First-principles data

Mg4In3 [P63/m]; vdW-DF-C09 (remark: doubtful: it includes the strain energy of another functional's geometry); ΔE_f -0.08 eV/atom